{"compound": "Mg6MnO8", "space_group": "Fm-3m", "method": "r2SCAN+U", "total magnetic moment per atom [μB/atom]": 0.00}
{"compound": "LaMgCu2Si2", "space_group": "P-3m1", "method": "r²SCAN", "occupation n_3p per Si atom": 3.5, "occupied Si 3p band center relative to the Fermi level [eV]": -2.79}